Computed values

We ran r²SCAN on B3Al4P3As4 (space group R3m) and found that its softest optical mode frequency at q = 0 (negative if unstable) is 50.95 cm⁻¹, its mean κ_lat (T = 300 K) is 27.19 W m⁻¹ K⁻¹, its lattice thermal conductivity perpendicular to the c axis at 300 K is 32.85 W m⁻¹ K⁻¹, its c-axis phonon thermal conductivity κph at T = 300 K is 15.86 W m⁻¹ K⁻¹ and its direction-averaged lattice contribution to the thermal conductivity at 300 K with every element isotopically pure is 27.39 W m⁻¹ K⁻¹.
When BiInSb2Te6 (space group Imm2) is calculated with r²SCAN, the softest optical mode frequency at q = 0 (negative if unstable) is 23.21 cm⁻¹.
When BaFe2Sb2 (space group I4/mmm) is calculated with PET-OMat-S (machine-learned potential) (remark: not the ground state), the softest optical mode frequency at q = 0 (negative if unstable) is 76.34 cm⁻¹.
We ran PET-MAD-S 1.6 (machine-learned potential) on RbCa2O6At (space group R-3) and found that its softest optical mode frequency at q = 0 (negative if unstable) is 58.67 cm⁻¹.
When MgVO3 (space group Cmcm) (-3% uniaxial strain along [001]) is calculated with GGA-PBEsol, the softest optical mode frequency at q = 0 (negative if unstable) is 91.30 cm⁻¹.
We ran MACE-MPA-0 (machine-learned potential) on ZrCu4Sn (space group F-43m) and found that its softest optical mode frequency at q = 0 (negative if unstable) is 70.68 cm⁻¹.
We ran GGA-PBEsol on tin sesquioxide (space group P2_1/c) and found that its softest optical mode frequency at q = 0 (negative if unstable) is 62.42 cm⁻¹, its orientationally averaged electronic relative permittivity εr,∞ is 6.668 and its n_avg (long-wavelength limit, mean over directions) is 2.582.
When In4GaAs3Sb2 (space group R3m) (at 1.5 GPa) is calculated with r²SCAN, the softest optical mode frequency at q = 0 (negative if unstable) is 26.95 cm⁻¹.
When HfZr2 (space group P6/mmm) is calculated with SOGGA, the softest optical mode frequency at q = 0 (negative if unstable) is 92.59 cm⁻¹.
When AgGaI4 (space group I-4) (at 3 GPa) is calculated with GGA-PBEsol, the softest optical mode frequency at q = 0 (negative if unstable) is 39.26 cm⁻¹, the orientationally averaged electronic relative permittivity εr,∞ is 5.933, the n_avg (long-wavelength limit, mean over directions) is 2.436 and the Δn (ne − no) is 0.023.
We ran HISS on Ti2W (space group I4/mmm) (+3% biaxial strain in the (001) plane, other dimensions held) and found that its softest optical mode frequency at q = 0 (negative if unstable) is 106.3 cm⁻¹.
When WMoRh2 (space group Pmmm) is calculated with PET-OMat-S (machine-learned potential), the softest optical mode frequency at q = 0 (negative if unstable) is 106.8 cm⁻¹.